crystal  case  functional  remark  dissociation energy at 0 K [eV]
gas-phase dissociation Mo(EtCp)(CO)(NO)⁺ → Mo(EtCp)(CO) + NO⁺  -  ωB97M-V//ωB97X-D3(BJ)  not checked against measurements; far from the other functionals; the double hybrid and the other functionals disagree  5.72
gas-phase dissociation MoO2Cl2(py)⁻ → MoO2Cl(py)⁻ + Cl  py: pyridine  ωB97M-V//ωB97X-D3(BJ)  not checked against measurements; spin-contaminated  3.90
gas-phase dissociation ZnMe(SMe)⁺ → ZnMe⁺ + SMe  -  ωB97M-V//ωB97X-D3(BJ)  not checked against measurements  2.10
H⁺ elimination from ZnHCl⁺ in vacuum to yield ZnCl  -  ωB97M-V//ωB97X-D3(BJ)  not checked against measurements  5.57
the gas-phase dissociation Si(nPr)(OMe)3⁺ → Si(OMe)3⁺ + nPr  -  ωB97M-V//ωB97X-D3(BJ)  not checked against measurements  1.10
unimolecular gas-phase decomposition of the rearranged InOI monocation to InI⁺ + O  -  ωB97M-V//ωB97X-D3(BJ)  not checked against measurements  3.25
gas-phase dissociation SiCl2(OMe2)⁻ (in loosely held pieces) → SiCl2⁻ + Me2O  -  ωB97M-V//ωB97X-D3(BJ)  not checked against measurements  0.26
reaction BOCl⁺(g) → BO⁺(g) + Cl(g)  -  ωB97M-V//ωB97X-D3(BJ)  not checked against measurements  5.91
reaction XeF₃⁺(g) → XeF₂⁺(g) + F(g)  -  ωB97M-V//ωB97X-D3(BJ)  not checked against measurements  1.68
the gas-phase dissociation ScI⁺ → Sc⁺ + I  -  ωB97M-V//ωB97X-D3(BJ)  not checked against measurements; includes a large, rough spin-orbit shift  3.01
the gas-phase dissociation RuO3F2⁻ → RuO3F⁻ + F  -  ωB97M-V//ωB97X-D3(BJ)  not checked against measurements; unsure, as CCSD(T) disagrees; spin-contaminated  3.04
gas-phase reaction SiHF⁻ → SiF⁻ + H  -  ωB97M-V//ωB97X-D3(BJ)  not checked against measurements  3.06
dissociation of gaseous AsCl₂(NCO)⁻ into AsCl₂⁻ and NCO  -  ωB97M-V//ωB97X-D3(BJ)  not checked against measurements; a ground state's spin is unsure  3.32
gas-phase dissociation nacnac⁺ (rearranged) → CH3NC(CH3)CHC(CH3)NCH2⁺ + H  parent molecule: the neutral radical of the N,N'-dimethyl-2,4-pentanediiminato ligand  ωB97M-V//ωB97X-D3(BJ)  not checked against measurements  5.10
the gas-phase dissociation Ge(vinyl)2⁻ → Ge(vinyl)⁻ + C2H3  -  ωB97M-V//ωB97X-D3(BJ)  not checked against measurements  3.16
the gas-phase dissociation Al(CF3)Cl⁻ → Al(CF3)⁻ + Cl  -  ωB97M-V//ωB97X-D3(BJ)  not checked against measurements  5.26
dissociation of gaseous AlCl₂(NiPr₂)⁻ into AlCl₂ and NiPr₂⁻  -  ωB97M-V//ωB97X-D3(BJ)  not checked against measurements  3.85
gas-phase dissociation Sn(tBu)(NMe2)2⁻ → Sn(tBu)(NMe2) + NMe2⁻  -  ωB97M-V//ωB97X-D3(BJ)  not checked against measurements  2.78
gas-phase dissociation SiH2(OtBu)⁺ → SiH(OtBu) + H⁺  -  ωB97M-V//ωB97X-D3(BJ)  not checked against measurements  9.10
the gas-phase dissociation GeMe2Cl⁻ → GeMeCl⁻ + CH3  -  ωB97M-V//ωB97X-D3(BJ)  not checked against measurements  2.74
H⁺ elimination from SnH₃⁺ in vacuum to yield SnH₂  -  ωB97M-V//ωB97X-D3(BJ)  not checked against measurements  7.93
gas-phase reaction InF(OH)₂⁻ → In(OH)₂⁻ + F  -  ωB97M-V//ωB97X-D3(BJ)  not checked against measurements  3.84
gas-phase reaction GeCl₂Br⁻ → GeClBr + Cl⁻  -  ωB97M-V//ωB97X-D3(BJ)  not checked against measurements  2.23
gas-phase dissociation ScMe2⁻ → ScMe⁻ + CH3  -  ωB97M-V//ωB97X-D3(BJ)  not checked against measurements  2.70